Relaxed structures from a DFT study of these cases:
- a 2-atom Mg cluster on bare RuO2(110)
- a single Mg adatom on bare RuO2(110)
- a 3-atom Mg cluster on bare RuO2(110)
- a 4-atom Mg cluster on bare RuO2(110)
- a 5-atom Mg cluster on bare RuO2(110)
- a 6-atom Mg cluster on bare RuO2(110)

They can include metastable forms and reference structures, such as a clean host or a free molecule. Learned potentials proposed many of the starting structures, and made any amorphous part.

A slab (Mg5O72Ru36, net moment 1.9 μB), relaxed in PBEsol with the first 36 atoms held:
113
Lattice="11.253 0 0 -4.1649 10.4539 0 0 0 27.3" pbc="T T F"
O 0 0 2
O 8.684 1.742 2
O 6.114 3.484 2
O 3.544 5.227 2
O 0.975 6.969 2
O -1.595 8.711 2
O 2.367 0.725 3.229
Ru 4.342 0.871 3.229
Ru 9.968 0.871 3.229
O 6.316 1.017 3.229
O -0.202 2.467 3.229
Ru 1.772 2.613 3.229
Ru 7.399 2.613 3.229
O 3.747 2.759 3.229
O 8.481 4.21 3.229
Ru -0.797 4.356 3.229
Ru 4.829 4.356 3.229
O 1.177 4.502 3.229
O 5.912 5.952 3.229
Ru 2.259 6.098 3.229
Ru 7.886 6.098 3.229
O -1.393 6.244 3.229
O 3.342 7.694 3.229
Ru -0.31 7.84 3.229
Ru 5.316 7.84 3.229
O 7.291 7.986 3.229
O 0.772 9.437 3.229
Ru -2.88 9.582 3.229
Ru 2.747 9.582 3.229
O 4.721 9.728 3.229
O 0 0 4.457
O 8.684 1.742 4.457
O 6.114 3.484 4.457
O 3.544 5.227 4.457
O 0.975 6.969 4.457
O -1.595 8.711 4.457
O 4.335 0.832 5.12
O 1.764 2.591 5.109
O -0.809 4.337 5.112
O 7.875 6.078 5.099
O 5.275 7.815 5.108
O 2.729 9.555 5.114
Ru 3.048 1.712 6.316
O 4.132 3.304 6.324
Ru 0.475 3.465 6.324
Ru 9.149 5.21 6.319
O 5.51 5.331 6.349
O -1.024 6.811 6.349
Ru 6.59 6.946 6.304
Ru 4.028 8.742 6.332
O 5.121 10.316 6.332
O 1.949 0.121 6.394
O 6.705 1.58 6.375
Ru 8.675 1.728 6.38
O -0.613 1.862 6.392
Ru 6.095 3.458 6.394
O 8.062 3.604 6.39
O 1.564 5.071 6.375
Ru 3.538 5.161 6.363
Ru 0.92 6.941 6.385
O 7.668 8.555 6.355
Ru -1.62 8.694 6.378
O 0.351 8.827 6.38
Ru 1.467 10.42 6.353
Ru 7.074 10.437 6.409
O 2.926 7.109 6.716
O 4.347 0.839 7.55
O 1.773 2.599 7.535
O -0.808 4.356 7.522
O 7.861 6.087 7.539
O 5.323 7.841 7.465
O 2.776 9.598 7.607
O 8.663 1.667 8.294
O 3.699 5.18 8.316
O -1.65 8.695 8.3
O 6.023 3.424 8.359
O 0.992 7.068 8.371
O 7.042 10.401 8.375
Ru 2.884 6.806 8.826
Ru 4.298 0.899 9.424
Ru 1.809 2.523 9.407
O 8.414 4.147 9.423
Ru -0.826 4.255 9.411
Ru 5.199 7.963 9.382
O -0.185 2.433 9.492
Ru 7.33 2.477 9.513
Ru 7.789 6.08 9.473
O -1.448 6.167 9.523
Ru -0.43 7.816 9.519
O 6.242 0.914 9.641
Ru 9.939 0.909 9.626
Ru 4.883 4.393 9.615
O 5.857 6.039 9.565
O 0.718 9.425 9.628
Ru 2.794 9.416 9.552
Ru -2.934 9.536 9.649
O 2.36 0.666 9.677
O 3.754 2.795 9.689
O 1.093 4.292 9.697
O 7.232 7.933 9.664
O 4.691 9.756 9.688
O 11.235 0.031 10.695
O 8.718 1.969 10.848
O 6.255 3.545 10.808
O 3.356 5.827 10.759
Mg 1.459 5.709 10.863
O -1.624 8.667 10.958
Mg 8.135 3.886 11.474
O 0.276 7.008 11.546
Mg 3.724 7.565 11.483
Mg -1.706 6.735 11.573
Mg 0.67 8.916 11.588
O 2.584 9.072 11.577

A slab (Mg5O72Ru36, net moment 3.4 μB), relaxed in PBEsol with the first 36 atoms held:
113
Lattice="11.253 0 0 -4.1649 10.4539 0 0 0 27.3" pbc="T T F"
O 0 0 2
O 8.684 1.742 2
O 6.114 3.484 2
O 3.544 5.227 2
O 0.975 6.969 2
O -1.595 8.711 2
O 2.367 0.725 3.229
Ru 4.342 0.871 3.229
Ru 9.968 0.871 3.229
O 6.316 1.017 3.229
O -0.202 2.467 3.229
Ru 1.772 2.613 3.229
Ru 7.399 2.613 3.229
O 3.747 2.759 3.229
O 8.481 4.21 3.229
Ru -0.797 4.356 3.229
Ru 4.829 4.356 3.229
O 1.177 4.502 3.229
O 5.912 5.952 3.229
Ru 2.259 6.098 3.229
Ru 7.886 6.098 3.229
O -1.393 6.244 3.229
O 3.342 7.694 3.229
Ru -0.31 7.84 3.229
Ru 5.316 7.84 3.229
O 7.291 7.986 3.229
O 0.772 9.437 3.229
Ru -2.88 9.582 3.229
Ru 2.747 9.582 3.229
O 4.721 9.728 3.229
O 0 0 4.457
O 8.684 1.742 4.457
O 6.114 3.484 4.457
O 3.544 5.227 4.457
O 0.975 6.969 4.457
O -1.595 8.711 4.457
O 4.342 0.87 5.111
O 1.772 2.619 5.116
O -0.795 4.361 5.118
O 7.893 6.096 5.115
O 5.32 7.842 5.108
O 2.741 9.587 5.111
Ru 3.057 1.744 6.331
Ru 0.484 3.485 6.338
Ru -2.083 5.228 6.342
Ru 6.604 6.968 6.325
Ru 4.029 8.71 6.321
Ru 1.464 10.452 6.326
Ru 0.001 -0.001 6.373
O 1.972 0.136 6.374
O 6.716 1.603 6.389
Ru 8.681 1.746 6.405
O -0.604 1.883 6.375
O 4.147 3.347 6.367
Ru 6.114 3.486 6.399
O 8.085 3.624 6.384
O 1.57 5.089 6.374
Ru 3.542 5.226 6.354
O 5.513 5.363 6.363
O -0.996 6.832 6.395
Ru 0.972 6.966 6.407
O 2.94 7.103 6.366
O 7.692 8.573 6.382
Ru -1.59 8.708 6.407
O 0.378 8.847 6.381
O 5.12 10.319 6.378
O 4.34 0.874 7.545
O 5.304 7.834 7.516
O 2.747 9.574 7.537
O 1.788 2.619 7.555
O -0.788 4.371 7.569
O 7.878 6.097 7.555
O 0.03 0.047 8.277
O 6.15 3.485 8.344
O 3.516 5.189 8.255
O 8.677 1.786 8.357
O 0.965 6.963 8.359
O -1.549 8.706 8.362
Ru 4.338 0.871 9.424
Ru 1.762 2.598 9.438
Ru 5.324 7.867 9.416
O 2.372 0.756 9.536
Ru 9.998 0.906 9.495
O 3.721 2.73 9.545
Ru -0.786 4.33 9.454
Ru 4.777 4.315 9.451
O 5.889 5.968 9.537
Ru 2.333 6.122 9.472
Ru 7.935 6.064 9.47
O 3.354 7.767 9.459
O 7.298 7.98 9.474
Ru -2.865 9.621 9.499
Ru 2.683 9.674 9.46
O 4.705 9.753 9.456
O 6.28 1.068 9.644
O -0.177 2.473 9.612
Ru 7.404 2.641 9.633
O 8.533 4.214 9.607
O -1.376 6.211 9.625
Ru -0.318 7.827 9.639
O 0.744 9.447 9.665
O 1.226 4.482 9.964
O 8.659 1.584 10.799
O 6.121 3.69 10.819
O -1.771 8.609 10.808
O 6.902 10.189 10.944
O 1.175 7.006 11.002
Mg 5.615 5.518 11.548
O 3.576 5.684 11.524
Mg 3.061 7.697 11.5
Mg 7.574 8.307 11.502
Mg 4.881 10.173 11.502
Mg 1.67 5.243 11.728

A slab (Mg5O72Ru36, net moment 0.7 μB), relaxed in PBEsol with the first 36 atoms held:
113
Lattice="11.253 0 0 -4.1649 10.4539 0 0 0 27.3" pbc="T T F"
O 0 0 2
O 8.684 1.742 2
O 6.114 3.484 2
O 3.544 5.227 2
O 0.975 6.969 2
O -1.595 8.711 2
O 2.367 0.725 3.229
Ru 4.342 0.871 3.229
Ru 9.968 0.871 3.229
O 6.316 1.017 3.229
O -0.202 2.467 3.229
Ru 1.772 2.613 3.229
Ru 7.399 2.613 3.229
O 3.747 2.759 3.229
O 8.481 4.21 3.229
Ru -0.797 4.356 3.229
Ru 4.829 4.356 3.229
O 1.177 4.502 3.229
O 5.912 5.952 3.229
Ru 2.259 6.098 3.229
Ru 7.886 6.098 3.229
O -1.393 6.244 3.229
O 3.342 7.694 3.229
Ru -0.31 7.84 3.229
Ru 5.316 7.84 3.229
O 7.291 7.986 3.229
O 0.772 9.437 3.229
Ru -2.88 9.582 3.229
Ru 2.747 9.582 3.229
O 4.721 9.728 3.229
O 0 0 4.457
O 8.684 1.742 4.457
O 6.114 3.484 4.457
O 3.544 5.227 4.457
O 0.975 6.969 4.457
O -1.595 8.711 4.457
O 4.342 0.871 5.113
O 1.772 2.613 5.115
O -0.798 4.356 5.113
O 7.888 6.097 5.112
O 5.316 7.84 5.112
O 2.745 9.584 5.112
Ru 5.622 0.003 6.328
Ru 3.057 1.743 6.333
Ru 0.488 3.484 6.333
Ru -2.078 5.224 6.328
Ru 6.602 6.968 6.323
Ru 4.031 8.712 6.323
Ru 0.001 0.001 6.375
O 1.969 0.135 6.381
O 6.711 1.606 6.381
Ru 8.681 1.742 6.4
O -0.603 1.879 6.381
O 4.147 3.348 6.381
Ru 6.116 3.485 6.4
O 8.087 3.621 6.381
O 1.576 5.091 6.381
Ru 3.543 5.225 6.375
O 5.516 5.363 6.37
O -0.991 6.828 6.381
Ru 0.974 6.971 6.4
O 2.942 7.109 6.37
O 7.691 8.572 6.37
Ru -1.595 8.709 6.4
O 0.371 8.852 6.381
O 5.117 10.317 6.37
O 1.772 2.613 7.538
O 7.883 6.099 7.543
O 5.316 7.84 7.545
O 2.749 9.581 7.543
O 4.339 0.873 7.552
O -0.794 4.353 7.552
O 8.659 1.744 8.344
O 6.139 3.483 8.344
O 3.558 5.247 8.283
O 0.964 6.991 8.344
O -1.584 8.689 8.344
O 7.075 10.433 8.283
Ru 1.772 2.613 9.437
Ru 7.872 6.107 9.417
Ru 5.316 7.84 9.425
Ru 2.76 9.573 9.417
Ru 4.409 0.825 9.455
Ru 9.953 0.835 9.5
Ru -0.865 4.401 9.455
Ru 4.845 4.391 9.5
Ru 2.287 6.126 9.5
Ru -2.907 9.555 9.5
O 2.396 0.728 9.555
O 6.351 0.989 9.6
O -0.209 2.495 9.555
Ru 7.399 2.613 9.617
O 3.754 2.731 9.555
O 8.446 4.238 9.6
O 1.149 4.498 9.555
O 5.911 5.982 9.56
O -1.431 6.266 9.6
O 3.37 7.705 9.56
Ru -0.31 7.84 9.617
O 7.263 7.976 9.56
O 0.811 9.415 9.6
O 4.722 9.698 9.56
O 8.817 1.829 10.802
O 5.98 3.397 10.802
O 0.943 6.813 10.802
O -1.564 8.868 10.802
O 0.158 0.233 10.915
O 3.386 4.994 10.915
Mg 2.161 0.2 11.581
Mg -0.614 2.081 11.581
Mg 4.158 3.145 11.581
Mg 1.383 5.027 11.581
Mg 1.772 2.613 13.306

A slab (Mg5O72Ru36, net moment 0.8 μB), relaxed in PBEsol with the first 36 atoms held:
113
Lattice="11.253 0 0 -4.1649 10.4539 0 0 0 27.3" pbc="T T F"
O 0 0 2
O 8.684 1.742 2
O 6.114 3.484 2
O 3.544 5.227 2
O 0.975 6.969 2
O -1.595 8.711 2
O 2.367 0.725 3.229
Ru 4.342 0.871 3.229
Ru 9.968 0.871 3.229
O 6.316 1.017 3.229
O -0.202 2.467 3.229
Ru 1.772 2.613 3.229
Ru 7.399 2.613 3.229
O 3.747 2.759 3.229
O 8.481 4.21 3.229
Ru -0.797 4.356 3.229
Ru 4.829 4.356 3.229
O 1.177 4.502 3.229
O 5.912 5.952 3.229
Ru 2.259 6.098 3.229
Ru 7.886 6.098 3.229
O -1.393 6.244 3.229
O 3.342 7.694 3.229
Ru -0.31 7.84 3.229
Ru 5.316 7.84 3.229
O 7.291 7.986 3.229
O 0.772 9.437 3.229
Ru -2.88 9.582 3.229
Ru 2.747 9.582 3.229
O 4.721 9.728 3.229
O 0 0 4.457
O 8.684 1.742 4.457
O 6.114 3.484 4.457
O 3.544 5.227 4.457
O 0.975 6.969 4.457
O -1.595 8.711 4.457
O 4.344 0.868 5.112
O 1.772 2.612 5.112
O -0.8 4.356 5.112
O 7.884 6.098 5.114
O 5.316 7.839 5.117
O 2.747 9.581 5.114
Ru 3.058 1.74 6.322
Ru 0.485 3.484 6.322
Ru 9.165 5.229 6.328
Ru 6.599 6.969 6.336
Ru 4.032 8.71 6.336
Ru 1.466 10.449 6.328
O 1.971 0.135 6.371
O 6.717 1.6 6.38
Ru 8.682 1.743 6.401
O -0.603 1.881 6.371
O 4.147 3.344 6.37
Ru 6.114 3.481 6.4
O 8.079 3.624 6.381
O 1.572 5.089 6.37
Ru 3.545 5.227 6.376
O 5.512 5.361 6.384
O -0.999 6.832 6.38
Ru 0.972 6.968 6.4
O 2.941 7.104 6.384
O 7.69 8.574 6.383
Ru -1.593 8.71 6.4
O 0.378 8.847 6.381
O 5.119 10.317 6.383
Ru 7.087 10.451 6.376
O 4.34 0.871 7.541
O 1.772 2.612 7.543
O -0.796 4.353 7.541
O 5.316 7.839 7.544
O 7.883 6.098 7.554
O 2.748 9.58 7.554
O 0.014 0.019 8.283
O 8.669 1.762 8.342
O 6.125 3.459 8.342
O 3.527 5.202 8.283
O 0.947 6.97 8.342
O -1.571 8.705 8.342
Ru 4.33 0.875 9.415
Ru 1.77 2.611 9.425
Ru -0.789 4.346 9.415
Ru 5.314 7.837 9.444
Ru 9.993 0.901 9.497
Ru 4.801 4.32 9.497
Ru 2.237 6.058 9.497
Ru 7.948 6.051 9.455
Ru -2.861 9.617 9.497
Ru 2.681 9.623 9.455
O 2.367 0.753 9.556
O 6.278 1.036 9.6
O -0.176 2.477 9.556
Ru 7.397 2.61 9.616
O 3.717 2.744 9.556
O 8.516 4.185 9.6
O 1.173 4.468 9.556
O 5.938 5.953 9.565
O -1.361 6.215 9.6
O 3.333 7.719 9.565
Ru -0.312 7.837 9.616
O 7.296 7.956 9.566
O 0.737 9.46 9.6
O 4.691 9.722 9.565
O 8.652 1.589 10.803
O 6.142 3.632 10.803
O 1.102 7.05 10.803
O -1.726 8.626 10.803
O 3.686 5.436 10.901
O 6.943 10.238 10.902
Mg 5.68 5.405 11.595
Mg 2.92 7.277 11.595
Mg 7.709 8.398 11.595
Mg 4.949 10.268 11.594
Mg 5.315 7.836 13.284

A slab (Mg5O72Ru36, net moment 3.3 μB), relaxed in PBEsol with the first 36 atoms held:
113
Lattice="11.253 0 0 -4.1649 10.4539 0 0 0 27.3" pbc="T T F"
O 0 0 2
O 8.684 1.742 2
O 6.114 3.484 2
O 3.544 5.227 2
O 0.975 6.969 2
O -1.595 8.711 2
O 2.367 0.725 3.229
Ru 4.342 0.871 3.229
Ru 9.968 0.871 3.229
O 6.316 1.017 3.229
O -0.202 2.467 3.229
Ru 1.772 2.613 3.229
Ru 7.399 2.613 3.229
O 3.747 2.759 3.229
O 8.481 4.21 3.229
Ru -0.797 4.356 3.229
Ru 4.829 4.356 3.229
O 1.177 4.502 3.229
O 5.912 5.952 3.229
Ru 2.259 6.098 3.229
Ru 7.886 6.098 3.229
O -1.393 6.244 3.229
O 3.342 7.694 3.229
Ru -0.31 7.84 3.229
Ru 5.316 7.84 3.229
O 7.291 7.986 3.229
O 0.772 9.437 3.229
Ru -2.88 9.582 3.229
Ru 2.747 9.582 3.229
O 4.721 9.728 3.229
O 0 0 4.457
O 8.684 1.742 4.457
O 6.114 3.484 4.457
O 3.544 5.227 4.457
O 0.975 6.969 4.457
O -1.595 8.711 4.457
O 4.335 0.834 5.118
O 1.766 2.594 5.108
O -0.808 4.339 5.111
O 7.874 6.081 5.099
O 5.276 7.815 5.108
O 2.729 9.555 5.113
Ru 3.05 1.715 6.314
O 4.135 3.305 6.325
Ru 0.475 3.466 6.322
Ru 9.148 5.213 6.32
O 5.51 5.329 6.348
Ru 6.589 6.948 6.305
Ru 4.028 8.742 6.329
O 5.122 10.314 6.331
O 1.949 0.123 6.392
O 6.706 1.58 6.376
Ru 8.677 1.728 6.38
O -0.611 1.863 6.391
Ru 6.097 3.458 6.397
O 8.064 3.605 6.387
O 1.564 5.072 6.376
Ru 3.539 5.162 6.364
O -1.025 6.814 6.351
Ru 0.919 6.943 6.387
O 7.666 8.557 6.359
Ru -1.622 8.695 6.382
O 0.349 8.828 6.378
Ru 1.467 10.421 6.352
Ru 7.073 10.437 6.412
O 2.926 7.109 6.706
O 4.349 0.84 7.547
O 1.776 2.603 7.531
O -0.806 4.359 7.52
O 7.861 6.088 7.538
O 5.316 7.839 7.467
O 2.773 9.598 7.599
O 8.67 1.668 8.29
O 3.706 5.189 8.313
O -1.649 8.7 8.299
O 6.03 3.429 8.358
O 0.999 7.078 8.37
O 7.046 10.402 8.377
Ru 2.886 6.812 8.818
Ru 4.294 0.912 9.423
Ru 1.823 2.523 9.404
O 8.423 4.146 9.417
Ru -0.816 4.253 9.407
Ru 5.216 7.965 9.383
O -0.176 2.432 9.486
Ru 7.335 2.479 9.51
Ru 7.801 6.08 9.473
O -1.437 6.166 9.521
Ru -0.429 7.824 9.521
Ru 2.792 9.429 9.545
O 6.244 0.918 9.631
Ru 9.942 0.912 9.626
Ru 4.892 4.404 9.612
O 5.869 6.044 9.561
O 0.717 9.434 9.621
O 2.361 0.667 9.694
O 3.765 2.809 9.689
O 1.102 4.288 9.697
O 7.241 7.932 9.661
Ru -2.931 9.539 9.653
O 4.692 9.759 9.676
O 11.235 0.034 10.692
O 8.726 1.971 10.849
O 6.259 3.55 10.804
Mg 1.466 5.717 10.845
O 3.363 5.842 10.751
O -1.622 8.672 10.964
Mg 8.137 3.894 11.467
O 0.288 7.015 11.533
Mg 3.717 7.58 11.475
Mg -1.693 6.737 11.574
Mg 0.674 8.926 11.583
O 2.587 9.087 11.576

A slab (Mg5O72Ru36, net moment 5.5 μB), relaxed in r2SCAN+rVV10 with the first 36 atoms held:
113
Lattice="11.253 0 0 -4.1649 10.4539 0 0 0 27.3" pbc="T T F"
O 0 0 2
O 8.684 1.742 2
O 6.114 3.484 2
O 3.544 5.227 2
O 0.975 6.969 2
O -1.595 8.711 2
O 2.367 0.725 3.229
Ru 4.342 0.871 3.229
Ru 9.968 0.871 3.229
O 6.316 1.017 3.229
O -0.202 2.467 3.229
Ru 1.772 2.613 3.229
Ru 7.399 2.613 3.229
O 3.747 2.759 3.229
O 8.481 4.21 3.229
Ru -0.797 4.356 3.229
Ru 4.829 4.356 3.229
O 1.177 4.502 3.229
O 5.912 5.952 3.229
Ru 2.259 6.098 3.229
Ru 7.886 6.098 3.229
O -1.393 6.244 3.229
O 3.342 7.694 3.229
Ru -0.31 7.84 3.229
Ru 5.316 7.84 3.229
O 7.291 7.986 3.229
O 0.772 9.437 3.229
Ru -2.88 9.582 3.229
Ru 2.747 9.582 3.229
O 4.721 9.728 3.229
O 0 0 4.457
O 8.684 1.742 4.457
O 6.114 3.484 4.457
O 3.544 5.227 4.457
O 0.975 6.969 4.457
O -1.595 8.711 4.457
O 4.339 0.865 5.105
O 1.768 2.614 5.107
O -0.798 4.359 5.11
O 7.89 6.091 5.11
O 5.32 7.837 5.104
O 2.74 9.585 5.104
Ru 3.058 1.744 6.339
Ru 0.482 3.481 6.338
Ru 6.605 6.968 6.341
Ru 4.026 8.706 6.333
Ru 1.465 10.451 6.333
O 1.978 0.144 6.391
O 6.708 1.595 6.396
Ru 8.678 1.744 6.419
O -0.6 1.888 6.387
O 4.142 3.336 6.375
Ru 6.112 3.487 6.42
O 8.089 3.632 6.4
O 1.562 5.08 6.382
Ru 3.54 5.222 6.372
Ru 9.168 5.228 6.353
O 5.517 5.372 6.38
O -1.005 6.823 6.402
Ru 0.968 6.965 6.428
O 2.942 7.109 6.379
O 7.689 8.562 6.39
Ru -1.587 8.706 6.424
O 0.384 8.854 6.394
O 5.11 10.306 6.378
Ru 7.088 10.45 6.393
O 4.34 0.872 7.577
O 1.783 2.621 7.581
O -0.781 4.37 7.593
O 7.878 6.092 7.595
O 5.304 7.835 7.553
O 2.751 9.575 7.565
O 0.014 0.017 8.299
O 3.505 5.177 8.273
O 8.676 1.77 8.37
O 6.13 3.481 8.379
O 0.936 6.949 8.384
O -1.557 8.696 8.393
Ru 4.344 0.857 9.438
Ru 1.762 2.579 9.448
Ru 5.31 7.86 9.437
Ru 9.985 0.9 9.534
Ru -0.793 4.314 9.459
Ru 4.785 4.299 9.522
Ru 2.323 6.1 9.483
Ru 7.921 6.057 9.485
O 3.326 7.749 9.492
Ru -2.866 9.607 9.547
Ru 2.654 9.666 9.465
O 4.684 9.752 9.527
O 2.364 0.738 9.606
O -0.188 2.454 9.618
O 3.73 2.719 9.592
O 8.527 4.188 9.622
O 5.873 5.961 9.637
O 7.286 7.97 9.571
O 6.278 1.072 9.72
Ru 7.399 2.631 9.688
O -1.381 6.196 9.67
Ru -0.329 7.81 9.692
O 0.73 9.428 9.775
O 1.202 4.456 10.019
O 8.678 1.584 10.899
O 6.124 3.686 10.914
O -1.793 8.605 10.913
O 6.887 10.193 11.009
O 1.196 6.972 11.081
O 3.608 5.624 11.547
Mg 3.081 7.65 11.523
Mg 5.616 5.472 11.637
Mg 7.59 8.368 11.585
Mg 4.885 10.2 11.566
Mg 1.713 5.219 11.735

A slab (Mg5O72Ru36, net moment 4.5 μB), relaxed in RPBE with the first 36 atoms held:
113
Lattice="11.253 0 0 -4.1649 10.4539 0 0 0 27.3" pbc="T T F"
O 0 0 2
O 8.684 1.742 2
O 6.114 3.484 2
O 3.544 5.227 2
O 0.975 6.969 2
O -1.595 8.711 2
O 2.367 0.725 3.229
Ru 4.342 0.871 3.229
Ru 9.968 0.871 3.229
O 6.316 1.017 3.229
O -0.202 2.467 3.229
Ru 1.772 2.613 3.229
Ru 7.399 2.613 3.229
O 3.747 2.759 3.229
O 8.481 4.21 3.229
Ru -0.797 4.356 3.229
Ru 4.829 4.356 3.229
O 1.177 4.502 3.229
O 5.912 5.952 3.229
Ru 2.259 6.098 3.229
Ru 7.886 6.098 3.229
O -1.393 6.244 3.229
O 3.342 7.694 3.229
Ru -0.31 7.84 3.229
Ru 5.316 7.84 3.229
O 7.291 7.986 3.229
O 0.772 9.437 3.229
Ru -2.88 9.582 3.229
Ru 2.747 9.582 3.229
O 4.721 9.728 3.229
O 0 0 4.457
O 8.684 1.742 4.457
O 6.114 3.484 4.457
O 3.544 5.227 4.457
O 0.975 6.969 4.457
O -1.595 8.711 4.457
O 4.349 0.869 5.15
O 1.776 2.625 5.155
O -0.793 4.372 5.158
O 7.893 6.102 5.158
O 5.322 7.846 5.155
O 2.747 9.591 5.155
Ru 0.004 0.005 6.438
Ru 5.636 0 6.415
O 1.978 0.144 6.44
Ru 3.065 1.746 6.408
O -0.6 1.89 6.432
O 4.153 3.347 6.435
Ru 0.487 3.491 6.413
O 8.096 3.631 6.442
O 1.571 5.092 6.445
Ru -2.082 5.234 6.429
Ru 3.547 5.23 6.405
O 5.517 5.372 6.422
Ru 6.606 6.974 6.416
O 2.941 7.11 6.433
Ru 4.028 8.714 6.416
O 0.38 8.861 6.445
O 6.717 1.601 6.462
Ru 8.683 1.75 6.469
Ru 6.121 3.493 6.471
O -1.002 6.834 6.469
Ru 0.971 6.974 6.479
O 7.693 8.575 6.459
Ru -1.587 8.714 6.479
O 5.117 10.318 6.452
O 4.344 0.881 7.678
O 1.782 2.611 7.673
O -0.785 4.37 7.698
O 7.882 6.09 7.698
O 5.298 7.824 7.658
O 2.736 9.565 7.682
O 0.032 0.052 8.384
O 6.197 3.516 8.441
O 3.531 5.191 8.356
O 8.694 1.79 8.466
O 0.939 7.01 8.473
O -1.547 8.737 8.49
Ru 4.339 0.913 9.587
Ru 9.996 0.897 9.649
Ru 1.745 2.644 9.581
Ru -0.713 4.346 9.62
Ru 4.782 4.346 9.624
Ru 2.323 6.074 9.595
Ru 7.964 6.079 9.646
Ru 5.343 7.86 9.592
O 4.719 9.748 9.622
O 2.362 0.798 9.73
O 3.721 2.78 9.71
O 3.352 7.704 9.693
O 7.319 7.995 9.686
Ru -2.871 9.646 9.667
Ru 2.708 9.659 9.669
O 6.297 1.075 9.789
O -0.188 2.469 9.807
Ru 7.412 2.661 9.787
O 8.592 4.227 9.807
O 5.908 5.981 9.827
O -1.336 6.23 9.796
Ru -0.289 7.86 9.816
O 0.76 9.491 9.863
O 1.297 4.443 10.424
O 8.668 1.613 10.996
O -1.739 8.666 11.031
O 6.093 3.68 11.074
O 6.902 10.219 11.239
O 1.194 7.042 11.273
Mg 3.08 7.738 11.816
Mg 7.63 8.379 11.781
Mg 4.897 10.238 11.774
Mg 5.502 5.446 11.919
Mg 1.84 5.359 12.091
O 3.653 5.909 12.492

A slab (Mg5O72Ru36, net moment 8.4 μB), relaxed in r2SCAN+rVV10 with the first 36 atoms held:
113
Lattice="11.253 0 0 -4.1649 10.4539 0 0 0 27.3" pbc="T T F"
O 0 0 2
O 8.684 1.742 2
O 6.114 3.484 2
O 3.544 5.227 2
O 0.975 6.969 2
O -1.595 8.711 2
O 2.367 0.725 3.229
Ru 4.342 0.871 3.229
Ru 9.968 0.871 3.229
O 6.316 1.017 3.229
O -0.202 2.467 3.229
Ru 1.772 2.613 3.229
Ru 7.399 2.613 3.229
O 3.747 2.759 3.229
O 8.481 4.21 3.229
Ru -0.797 4.356 3.229
Ru 4.829 4.356 3.229
O 1.177 4.502 3.229
O 5.912 5.952 3.229
Ru 2.259 6.098 3.229
Ru 7.886 6.098 3.229
O -1.393 6.244 3.229
O 3.342 7.694 3.229
Ru -0.31 7.84 3.229
Ru 5.316 7.84 3.229
O 7.291 7.986 3.229
O 0.772 9.437 3.229
Ru -2.88 9.582 3.229
Ru 2.747 9.582 3.229
O 4.721 9.728 3.229
O 0 0 4.457
O 8.684 1.742 4.457
O 6.114 3.484 4.457
O 3.544 5.227 4.457
O 0.975 6.969 4.457
O -1.595 8.711 4.457
O 4.347 0.868 5.104
O 1.772 2.614 5.102
O -0.802 4.359 5.104
O 7.881 6.102 5.109
O 5.316 7.84 5.112
O 2.752 9.579 5.109
Ru 3.059 1.741 6.328
Ru 0.486 3.486 6.328
Ru 9.166 5.23 6.34
Ru 1.466 10.451 6.34
O 1.976 0.144 6.379
O 6.711 1.594 6.392
Ru 8.682 1.744 6.418
O -0.597 1.889 6.379
O 4.141 3.337 6.379
Ru 6.116 3.483 6.418
O 8.087 3.632 6.392
O 1.568 5.082 6.379
Ru 3.546 5.229 6.393
O 5.52 5.372 6.391
O -1.002 6.824 6.392
Ru 0.972 6.97 6.418
Ru 6.599 6.971 6.352
O 2.948 7.115 6.392
O 7.684 8.565 6.391
Ru -1.593 8.71 6.418
Ru 4.034 8.71 6.352
O 0.382 8.857 6.392
O 5.113 10.308 6.391
Ru 7.087 10.452 6.393
O 4.34 0.873 7.568
O 1.772 2.613 7.561
O -0.795 4.354 7.568
O 7.885 6.099 7.593
O 5.316 7.84 7.61
O 2.748 9.582 7.593
O 3.545 5.228 8.303
O 7.087 10.451 8.303
O 8.679 1.749 8.365
O 6.118 3.477 8.364
O 0.966 6.97 8.364
O -1.587 8.71 8.365
Ru 4.342 0.871 9.427
Ru 1.772 2.613 9.422
Ru -0.797 4.356 9.427
Ru 10.001 0.921 9.539
Ru 4.797 4.305 9.538
Ru 2.224 6.049 9.538
Ru 7.922 6.074 9.461
Ru 5.316 7.84 9.485
Ru -2.845 9.631 9.538
Ru 2.711 9.607 9.46
O 2.375 0.751 9.586
O 6.296 1.03 9.629
O -0.181 2.484 9.586
O 3.725 2.743 9.586
O 8.501 4.197 9.629
O 1.17 4.476 9.586
O -1.373 6.23 9.629
O 0.753 9.451 9.628
Ru 7.399 2.613 9.67
O 5.929 5.952 9.743
O 3.336 7.71 9.743
Ru -0.31 7.84 9.67
O 7.297 7.97 9.746
O 4.704 9.728 9.745
O 8.691 1.634 10.898
O 6.107 3.593 10.898
O 1.079 7.003 10.898
O -1.698 8.679 10.898
O 3.637 5.364 10.995
O 6.996 10.318 10.994
Mg 5.532 5.274 11.73
Mg 2.853 7.091 11.73
Mg 7.782 8.593 11.734
Mg 5.103 10.409 11.733
Mg 5.318 7.841 13.36
